r2SCAN+rVV10 with HSE06 band edges run on orthorhombic HgCd2SeS2 [Cmc21, #36], lanthanum at the mercury position (LaHg), growth conditions giving the lowest defect formation energy finished: charge-state +1 formation energy (EF at the VB maximum) = 0.06 eV, charge-state 0 formation energy (EF at the VB maximum) = 1.44 eV, charge-state -1 formation energy (EF at the VB maximum) = 3.45 eV
r²SCAN run on ε-dititanium nitride, (110) surface plane, Ti termination above Ti2N2 finished: average surface stress (fxx + fyy)/2 (positive in tension) = 1.1 N/m
r2SCAN+U run on CoF2 [P42/mnm], (110) surface, ending in F over Co2F2 finished: μ_loc (topmost Co atoms) = 2.60 μB
r2SCAN with HSE06 band edges run on enargite-type Cu3SbS4, antimony self-interstitial (Sb_{i}), growth conditions giving the lowest defect formation energy (remark: further charges may be stable) finished: ΔHf (EF = E_VBM + Eg/2) = 2.41 eV
r²SCAN run on Zn4P6N12Se [I-43m], (110) surface, ending in half a plane of P over 2 N finished: γ_surf = 2.92 J/m2
r2SCAN with HSE06 band edges run on rhombohedral ZnGa4As4S [R3m, #160], hydrogen interstitial (H_{i}) finished: (+/−) CTL above the VBM = 0.70 eV, (+/−) CTL below the CBM = 0.72 eV
r2SCAN+rVV10 with HSE06 band edges run on Ba3Sn2P4 [P21/c], Ge on P's site, site 4e at 0.47 0.07 0.28 finished: (+/0) CTL above the VBM = 0.19 eV, (+/0) CTL below the CBM = 1.16 eV, (0/−) CTL above the VBM = 0.63 eV, (0/−) CTL below the CBM = 0.71 eV
r2SCAN+U run on BaTm2CoO5 [Pnma], (001) surface, ending in Co over 2 O finished: shift of the outer Co atoms toward the vacuum, relative to the slab midplane = 0.01 Å
r²SCAN run on hexagonal Nb2PtGa3 [P63/mmc, #194], (10-11) surface plane, a half-occupied layer of Pt termination above 2 Ga finished: shift of the outer Pt atoms toward the vacuum, relative to the slab midplane = -0.41 Å
r²SCAN run on YSi2 [P6/mmm], dilute Zr solute (remark: it replaces Y) finished: solution energy at the solubility limit = 0.98 eV, ΔV on adding the solute = -7.8 Å³ per solute atom
r²SCAN run on 33R-SiC [R3m], (11-20) surface, ending in SiC over SiC finished: filled surface-state position with respect to the VB maximum = 0.42 eV, energy separation of unfilled surface states below the conduction-band bottom = 0.82 eV, average surface stress (fxx + fyy)/2 (positive in tension) = -1.2 N/m
r2SCAN+rVV10 run on triclinic C14H13N5O5 [P-1, #2], self-localized hole finished: EST = 0.55 eV, Et − Ev = 0.98 eV, lattice distortion energy = 0.43 eV
r2SCAN+rVV10 with HSE06 band edges run on trigonal LiCaYBr6 [P-31c, #163], missing lithium atom (VLi) (remark: further charges may be stable) finished: number of unpaired electrons per defect of charge 0 = 1, number of unpaired electrons per defect of charge -1 = 0.00
r2SCAN+rVV10 run on orthorhombic SrCaMgSbP [Cmc21, #36], (100) surface plane, SrCaMgSbP termination above SrCaMgSbP finished: average surface stress (fxx + fyy)/2 (positive in tension) = 0.6 N/m
r²SCAN run on Lu2Si2O7 [P43212], (101) surface, ending in O over O finished: computed surface gap = 4.14 eV
r²SCAN run on orthorhombic dibarium silicide [Pnma, #62], (100) surface plane, Ba termination above Ba, from the bulk band edges finished: E_vac − E_VBM = 1.85 eV